Zr2HfC3 in No. 164, same cell size and shape as Zr2TiC3
functional: GGA-PBE
calculated energy band gap: 0.00 eV

ordered PtGe0.125Si0.875 in No. 8, (010) biaxial strain, ε = +1%
functional: LAK
calculated energy band gap: 0.00 eV

Na3PS2Se2 in No. 9, chemically ordered, Cc
functional: HSEsol
remark: doubtful: the cells may differ in a second way, such as a distortion that only some of them made, so their differences needn't come from the stated change
calculated energy band gap: 2.46 eV

Mg4SnSiO8 in No. 216, (001) biaxial strain, ε = -1.5%
functional: PBE0@PBE
calculated energy band gap: 5.58 eV

ZnHgSSe in No. 160, (0001) biaxial strain, ε = -1%
functional: GGA-PBE
calculated energy band gap: 0.28 eV

CaLaInO4 in No. 107
functional: LDA
calculated energy band gap: 2.64 eV

BaSnS3 in No. 194
functional: GGA-PBEsol
calculated energy band gap: 0.28 eV

Ge3Sb2Se3Te3 in No. 12
functional: GGA-PBEsol
calculated energy band gap: 0.00 eV

BaSrHfSnO6 in No. 216
functional: GGA-PBEsol
calculated energy band gap: 3.98 eV

YScSi2O7 in No. 5, (010) biaxial strain, ε = +1%
functional: GGA-PBEsol
calculated energy band gap: 4.74 eV

MnCoW2O8 in No. 3, uniaxial strain ε = -1.5% along [001]
functional: GGA-PBEsol
calculated energy band gap: 0.00 eV

LaYAl2O6 in No. 155, (0001) biaxial strain, ε = +1.2%
functional: PBE0@PBE
calculated energy band gap: 7.42 eV